DFT results

r²SCAN predicts that wurtzite ZnS (input structure: wurtzite (B4)) has an E − E(P63mc, form 1) of 2.21 meV atom⁻¹.
non-SCC DFTB (tight binding) gives SiC [P6_3/mmc, no. 194] an E − E(P63mc, form 1) of 1117 meV atom⁻¹.